DFT results

crystal; symmetry; method; result
CuZnGeO4; P4122; HSE; ΔE_f -1.39 eV per atom
GaCuBPO6; Cc, monoclinic; HSE; ΔE_f -2.01 eV per atom
Nb5Hf11N16; I4mm, tetragonal; r²SCAN; magnetization M 0.00 μB per atom
InCuSiS4; Cmcm, orthorhombic; HSE; theoretical energy gap 0.83 eV